ZnMnTe2 (Pmmm, no. 47) / DFT-PBEsol / DOS within ~0.4 eV of E_F: 0.307 states/eV per atom / maximum local spin moment: 3.811 μB
MgZn2O3 (Imm2, no. 44), +3% equibiaxial strain in (001), other strain components zero / rigid-ion Morse (force field) / elastic strain energy: 17.77 meV atom⁻¹ / ⟨σ_∥⟩ (tension positive): 7.472 GPa
Re2O4Cl5 (P1, no. 1), +0.75% equibiaxial strain in (001) / HSE06@PBE / calculated band gap: 2.06 eV
Ga2AlNAs2 (P3m1, no. 156) / WC / formation energy: -0.32 eV atom⁻¹
layered hexagonal aluminium nitride (P6_3/mmc, no. 194), +2.4% uniaxial deformation along [0001], cell otherwise fixed / DFT-PBEsol / ⟨ε_∞⟩: 4.740 / directionally averaged long-wavelength refractive index: 2.177 / signed birefringence (n_ε − n_ω): 0.143; vs lab value: unstrained AlN (P63mc): electronic permittivity 4.6; unstrained AlN (phase not stated): refractive index 2.2 (single crystal, approximate, nearly constant over 400-600 nm)
Hf3CN2 (C2/m, no. 12), ordering with C2/m symmetry, 44% of pairs unlike / DFT (r2SCAN) / unit-cell parameter a: 10.69 Å / lattice parameter b: 3.222 Å / c: 9.106 Å / density: 13.48 g/cm^3 / mean NN distance: 2.253 Å / conventional unit cell angle β: 115.3 °
CdHg2Zn5Te8 (Pm, no. 6) / PBE0@PBE / calculated band gap: 2.17 eV
ordered Ni2Ge0.25Si0.75 (Pm, no. 6) / DFT-PBE / unit-cell parameter a: 5.078 Å / lattice parameter b: 3.751 Å / c: 7.121 Å / density: 7.669 g/cm^3 / mean NN distance: 2.333 Å / conventional unit cell angle β: 90.30 °